HfSi3O8 (space group C2), on the lattice of GeSi3O8
functional: PBEsol
remark: doubtful
hole effective mass (harmonic mean over directions): 3.008 m0